Simulation summary

DFT (PBEsol) gives the band of the O-H stretch of hydrogen-bonded OH bonded to Si (one mode per cell) at the reacting site after the step In-O-H* + HfCl4 → In-O-HfCl3* + HCl (earlier: InMe3 binds at O-H and loses Me as CH4, then H2O replaces the grafted group's Me with OH, releasing CH4 (twice)) on (101) surface of α-cristobalite SiO2 with 4.9 Q³ silanols/nm² (1.6 nm² cell) (remark: such values missed their lab check in r2SCAN+rVV10; another conformer than in r2SCAN+rVV10; the product may have lower forms) a harm. freq. of 2906 cm^-1.
r2SCAN meta-GGA gives an O atom (bonded to 1 Ga and 3 Zn; 3.68 Å from the defect) at an O vacancy (charge +2; the missing O was bonded to 4 Zn; nearest metals Zn at 2.3 Å, Zn at 2.5 Å, Zn at 2.7 Å, Zn at 2.7 Å and Ga at 3.3 Å) in amorphous Ga-Zn mixed oxide with a molar Ga-to-Zn ratio of 1:1 (remark: such values missed their lab check; a learned potential made the glass) an electric quadrupole coupling constant C_Q of the O-17 nucleus of -4.26 MHz and a quadrupole asymmetry parameter η of 0.89.
ωB97M-V//ωB97X-D3(BJ) predicts that the gas-phase dissociation MnCp(CO)(NCMe)⁻ (rearranged) → MnCp(NCMe)⁻ + CO (NCMe: acetonitrile) (remark: not checked against measurements; a ground state's spin is unsure; the ion may have a lower form; spin-contaminated) has a ΔE of dissociation at 0 K of 0.99 eV.
ωB97M-V/SMD//B3LYP-D4 gives HF2⁻-mediated Si–N bond breaking in the Si(NH2)3-NH2 cluster model of silicon nitride in water (2 further explicit waters, etchant at 1 mol/L, associative path) (remark: this method missed its lab check) an Eel(reactant complex) − Eel(separated reactants) of -36.9 kJ/mol, a TS1 electronic energy relative to the free reactants (Si-F bond forms) of -20.3 kJ/mol, a first-intermediate (adduct) electronic energy relative to the free reactants of -89.5 kJ/mol, an electronic energy of the adduct intermediate IM2 with respect to the separated reactants of -89.4 kJ/mol, an electronic energy change from the isolated reactants to transition state 2 (Si-N bond dissociation) of -55.4 kJ/mol and an electronic energy of the product complex relative to the isolated reactants of -127.8 kJ/mol.
harmonic transition-state theory on optB88-vdW//rev-vdW-DF2 gives the reaction Ni(iPr-amd)2* → Ni(iPr-amd)* + iPr-amd* on Al/Ni-terminated NiAl(110) precovered with 21.9 Ni per nm² (1.64 nm² cell, iPr-amd: N,N'-diisopropylacetamidinate) (remark: the same calculation in rev-vdW-DF2 missed its lab check on clean surfaces' barriers; the barrier may be far too high, as the path may not begin at the reactant's lowest pose; the surface itself rearranges; the program warned about an electronic state; may be too fast, as any rise to the separated fragments isn't counted) a base-10 logarithm of the forward reaction rate constant in s⁻¹ at 200 °C of 6.2, a base-10 logarithm of the forward reaction rate constant in s⁻¹ at 300 °C of 7.2, a base-10 logarithm of the forward reaction rate constant in s⁻¹ at 400 °C of 8.0 and a log10 of the reactive sticking probability at 300 °C of 0.0.
r2SCAN meta-GGA predicts that the Mg_Hf–Cu_i pair in monoclinic hafnia (charge -1, atom: Mg with 6 O at 1.99 to 2.40 Å and 1 Cu at 2.41 Å, part of the defect) has a Mg Bader charge q (ground state) of 1.69 e.
r2SCAN+rVV10 gives H-covered ZrN(100) at a coverage of 9.5 H atoms/nm², starting from the clean surface (0.84 nm² cell) a broken back-bond count per simulation cell of 0.
transition-state theory on ωB97M-V//r2SCAN+rVV10 predicts that the reaction N-Zr(NMe2)3* + NH3 → N-Zr(NH2)(NMe2)2* + HNMe2 (co-reactant's ligand exchange; following N-H* + Zr(NMe2)4 → N-Zr(NMe2)3* + HNMe2; the grafted Zr is bonded to one NH and one NH2 of the surface) on beta-Si3N4 (0001) surface, 6.0 NH2/nm² + 6.0 NH/nm² (1.50 nm² cell) (remark: r2SCAN+rVV10 missed its lab check on barriers) has a log10(rate/s⁻¹) per free site from the gas at 1 Torr, 100 °C of -4.7, a log10(rate/s⁻¹) per free site from the gas at 1 Torr, 200 °C of -3.4, a log10(rate/s⁻¹) per free site from the gas at 1 Torr, 300 °C of -2.6, a log10(rate/s⁻¹) per free site from the gas at 1 Torr, 400 °C of -2.0, a log10 of the rate coefficient in s⁻¹ for crossing the barrier out of the adsorbed state at 100 °C of -1.7 and a log10 of the rate coefficient in s⁻¹ for crossing the barrier out of the adsorbed state at 200 °C of 1.2.